First-principles data

Compound & Space group & Theory & Result \\
\hline
C$_2$Hg$_2$I$_4$S$_3$ & P2$_1$/c, No. 14 & r2SCAN+rVV10 & first-neighbor distance r(C–C) 1.37 Å; nearest-neighbour C–S distance 1.67 Å; nearest-neighbour Hg–I distance 2.68 Å; nearest-neighbour Hg–S distance 2.68 Å \\
La5Ir2Cu & I4/mcm & r²SCAN & nearest-neighbour La–Ir distance 2.94 Å; nearest-neighbour La–Cu distance 3.39 Å \\
CaGa$_{12}$Pd$_6$ & R$\bar{3}$m, No. 166 & r²SCAN & first-neighbor distance r(Ga–Ga) 2.49 Å; nearest-neighbour Pd–Ga distance 2.50 Å; nearest-neighbour Ca–Ga distance 3.20 Å \\
Ca$_6$FGe$_2$N & Fm$\bar{3}$m, No. 225 & r²SCAN & nearest-neighbour Ca–N distance 2.31 Å; nearest-neighbour Ca–F distance 2.46 Å; nearest-neighbour Ca–Ge distance 3.38 Å \\
NdCoSi2 & Cmcm & r²SCAN & nearest-neighbour Co–Si distance 2.25 Å; nearest-neighbour Nd–Si distance 3.08 Å \\
MgCu9Sb2 & R-3m & r²SCAN & first-neighbor distance r(Cu–Cu) 2.45 Å; nearest-neighbour Cu–Sb distance 2.73 Å; nearest-neighbour Mg–Cu distance 2.86 Å \\
PuHBr2 & R3m & r2SCAN+rVV10 & nearest-neighbour Pu–H distance 2.27 Å; nearest-neighbour Pu–Br distance 2.99 Å \\
PSb$_2$Zr$_6$ & P$\bar{6}$2m, No. 189 & r²SCAN & nearest-neighbour Zr–P distance 2.66 Å; nearest-neighbour Zr–Sb distance 2.94 Å \\
Cu$_2$In$_3$Y$_3$ & P$\bar{6}$2m, No. 189 & r²SCAN & nearest-neighbour Cu–In distance 2.90 Å; nearest-neighbour Y–Cu distance 2.95 Å \\
Fe$_7$Ge$_6$Zr$_4$ & Im$\bar{3}$m, No. 229 & r²SCAN & nearest-neighbour Fe–Ge distance 2.49 Å; nearest-neighbour Zr–Fe distance 2.83 Å \\
TlPdPuSe3 & Cmcm & r2SCAN+rVV10 & nearest-neighbour Pd–Se distance 2.51 Å; nearest-neighbour Pu–Se distance 2.79 Å; nearest-neighbour Tl–Pd distance 3.12 Å \\
Ba$_2$F$_2$Po & I4/mmm, No. 139 & r2SCAN+rVV10 & nearest-neighbour Ba–F distance 2.64 Å; nearest-neighbour Ba–Po distance 3.73 Å \\
Bi2CoFeO6 & P4mm & r2SCAN+U & nearest-neighbour Co–O distance 1.76 Å; nearest-neighbour Fe–O distance 1.81 Å; nearest-neighbour Bi–O distance 2.28 Å \\
Rh2CrGa & Fm-3m & r²SCAN & nearest-neighbour Rh–Cr distance 2.61 Å; nearest-neighbour Rh–Ga distance 2.61 Å \\
Cl$_6$Cs$_2$CuLa & Fm$\bar{3}$m, No. 225 & r2SCAN+rVV10 & nearest-neighbour Cu–Cl distance 2.51 Å; nearest-neighbour La–Cl distance 2.76 Å; nearest-neighbour Cs–Cl distance 3.73 Å \\
Cu$_3$Hf$_2$In$_2$Ni & P3m1, No. 156 & r²SCAN & first-neighbor distance r(Cu–Cu) 2.44 Å; nearest-neighbour Ni–Cu distance 2.49 Å; nearest-neighbour Ni–In distance 2.59 Å; nearest-neighbour Cu–In distance 2.62 Å; nearest-neighbour Hf–Ni distance 2.64 Å; nearest-neighbour Hf–Cu distance 2.69 Å \\
spinel Ni2CoO4 & Fd-3m & r2SCAN+U & nearest-neighbour Co–O distance 1.89 Å; nearest-neighbour Ni–O distance 1.98 Å \\
K$_3$Pm$_3$S$_8$Zr & R$\bar{3}$m, No. 166 & r2SCAN+rVV10 & nearest-neighbour Zr–S distance 2.61 Å; nearest-neighbour Pm–S distance 2.80 Å; nearest-neighbour K–S distance 3.17 Å \\
LaPO$_4$ (lanthanum(III) phosphate) & Cmcm, No. 63 & r²SCAN & nearest-neighbour P–O distance 1.54 Å; nearest-neighbour La–O distance 2.44 Å \\
NaTlV2Cl8 & R-3 & r2SCAN+U+rVV10 & nearest-neighbour V–Cl distance 2.22 Å; nearest-neighbour Na–Cl distance 2.78 Å; nearest-neighbour Tl–Cl distance 3.50 Å \\
B$_2$FO$_4$Sb & P3$_2$, No. 145 & r²SCAN & nearest-neighbour B–F distance 1.40 Å; nearest-neighbour B–O distance 1.45 Å; nearest-neighbour Sb–O distance 2.05 Å \\
Au$_3$Ge$_4$La$_2$Mn & P$\bar{4}$m2, No. 115 & r²SCAN & nearest-neighbour Au–Ge distance 2.54 Å; nearest-neighbour Mn–Ge distance 2.62 Å; nearest-neighbour La–Au distance 3.36 Å \\
C$_2$CuRb & P4$_2$/mmc, No. 131 & r²SCAN & first-neighbor distance r(C–C) 1.25 Å; nearest-neighbour Cu–C distance 1.82 Å; nearest-neighbour Rb–C distance 3.27 Å \\
Au7Zn & Fm-3m & r²SCAN & first-neighbor distance r(Au–Au) 2.90 Å; nearest-neighbour Au–Zn distance 2.90 Å \\